DFT results

## oxygen vacancy in a stack of (010)-oriented monoclinic HfO2 between two TiN(001) electrodes, in monoclinic HfO2, 6.9 Å from the outermost electrode layer at interface 1, site with 4 Hf nearest neighbours, areal density 9.4×10¹³ cm⁻²
LAK results
remark: one site in one model; not checked against measurements
defect formation energy for electrons exchanged with the electrode Fermi level, with respect to O2 molecules: 6.48 eV
scavenging energy of this site's O into the electrode onto an inner N site, the displaced N moving towards or into the interface (negative if favorable): 6.74 eV
O scavenging energy with this site's O substituting at an already empty N site in the electrode (negative = energy gain): 2.04 eV
relocation energy of oxygen from this site to the nearest interface (negative if favorable): -0.06 eV